Simulation summary

We ran HSE on trigonal Re₂Sn₃Te₁₀ in P-3m1 and found that its DOS near EF (about ±0.4 eV) is 0.472 states/eV per atom.

We ran r2SCAN+rVV10 on cubic Ba₂MnNbO₆ in Fm-3m (ferromagnetic (001) sheets with alternating magnetization) and found that its DOS near EF (about ±0.4 eV) is 0.072 states/eV per atom and its largest local magnetic moment (spin contribution) is 3.675 Bohr magnetons.

When Sr6TaO8 in Fm-3m (-3% biaxial strain in the (001) plane, other dimensions held) is calculated with HSE, the DOS near EF (about ±0.4 eV) is 0.287 states/eV per atom.

When tetragonal Ta₂Co₉Ni in P4/mmm is calculated with HISS (remark: doubtful: the cell isn't fully relaxed), the DOS near EF (about ±0.4 eV) is 0.339 states/eV per atom, the DOS spin polarization near EF is 20.08 % and the largest local magnetic moment (spin contribution) is 2.288 Bohr magnetons.

We ran vdW-DF on hexagonal TiCo₆Ge₆ in P6/mmm (-2.25% uniaxial strain parallel to [0001]) and found that its DOS near EF (about ±0.4 eV) is 0.873 states/eV per atom, its energy difference ΔE with respect to the unstrained lattice is 5.206 meV per atom and its uniaxial stress (tension positive) is -5.782 GPa.

We ran optB86b-vdW on monoclinic Ta₂MnSe₄ in C2/m (parallel magnetic moments) and found that its DOS near EF (about ±0.4 eV) is 0.450 states/eV per atom, its DOS spin polarization near EF is 2.66 % and its largest local magnetic moment (spin contribution) is 3.948 Bohr magnetons.

When TaSe5 in Cmcm (+1% biaxial strain in the (100) plane) is calculated with r²SCAN, the DOS near EF (about ±0.4 eV) is 0.327 states/eV per atom.

When orthorhombic Hf₃Fe in Pnma is calculated with r²SCAN, the DOS near EF (about ±0.4 eV) is 0.998 states/eV per atom and the relative energy E_rel (reference: Cmcm structure) is 21.81 meV per atom.

We ran r2SCAN+rVV10 on Ti8FeCo3In4 in P1 (at 8 GPa) and found that its DOS near EF (about ±0.4 eV) is 0.812 states/eV per atom.

We ran BEEF-vdW on In6Se3S2 in R-3m and found that its DOS near EF (about ±0.4 eV) is 0.213 states/eV per atom.

When cubic Re₄Fe₇RhSi₄ in P-43m is calculated with LDA, the DOS near EF (about ±0.4 eV) is 0.933 states/eV per atom, the DOS spin polarization near EF is 37.26 % and the largest local magnetic moment (spin contribution) is 1.332 Bohr magnetons.

We ran HSE on orthorhombic La₂BiTe in Fddd and found that its DOS near EF (about ±0.4 eV) is 0.409 states/eV per atom.

When tetragonal Ba₅SrLa₂Sn₈ in I4/mmm is calculated with GGA-PBEsol, the DOS near EF (about ±0.4 eV) is 0.700 states/eV per atom.

When trigonal Ni₈AuInSn₂ in P3m1 is calculated with AM05, the DOS near EF (about ±0.4 eV) is 0.959 states/eV per atom.

When AgFe4MnSe8 in F-43m is calculated with r²SCAN (remark: not the ground state), the DOS near EF (about ±0.4 eV) is 0.732 states/eV per atom, the DOS spin polarization near EF is 3.90 % and the largest local magnetic moment (spin contribution) is 4.207 Bohr magnetons.

When monoclinic Ba₅YC₆ in C2/m is calculated with r²SCAN, the DOS near EF (about ±0.4 eV) is 1.071 states/eV per atom.

When monoclinic In₂GaAs₃ in C2/m is calculated with r²SCAN, the DOS near EF (about ±0.4 eV) is 0.304 states/eV per atom.

When tetragonal YCo₂Ge₂ in I4/mmm is calculated with PBEsol+U+SOC, the DOS near EF (about ±0.4 eV) is 0.706 states/eV per atom.

When Pd8Ag3 in C2/m (on the lattice of Pd8Cu3) is calculated with r²SCAN, the DOS near EF (about ±0.4 eV) is 1.080 states/eV per atom.

When InAlBSb3 in P1 (Cm order with 71% unlike pairs) is calculated with GGA-PBEsol, the DOS near EF (about ±0.4 eV) is 0.071 states/eV per atom.

We ran SCAN+rVV10 on VTi2Pt2S10 in P-3m1 and found that its DOS near EF (about ±0.4 eV) is 0.236 states/eV per atom, its DOS spin polarization near EF is 51.14 % and its largest local magnetic moment (spin contribution) is 1.274 Bohr magnetons.

We ran rev-vdW-DF2 on tetragonal CdSn₂S₃ in I4/mmm (I4mm ordered phase) and found that its DOS near EF (about ±0.4 eV) is 0.088 states/eV per atom and its ΔE relative to the I4/mmm configuration is 0.000 meV per atom.

When hexagonal Cu₂NBr in P-6m2 (using the Cu₂NI cell parameters) is calculated with GGA-PBEsol, the DOS near EF (about ±0.4 eV) is 0.442 states/eV per atom.

We ran r²SCAN on orthorhombic AgFe₂SbTe₄ in Fmm2 (remark: not the ground state) and found that its DOS near EF (about ±0.4 eV) is 0.566 states/eV per atom, its DOS spin polarization near EF is -39.99 % and its largest local magnetic moment (spin contribution) is 3.304 Bohr magnetons.